Calculated properties

With DFT-PBE, we obtain for tetragonal AlB2GaP4 (space group P-42m, tetragonal) a harmonic average of the effective mass of holes over crystal directions of 0.290 m₀, a G_H of 79.24 GPa, a VRH Young's modulus of 191.5 GPa and a max. Γ phonon freq. (computed cell) of 664.5 1/cm.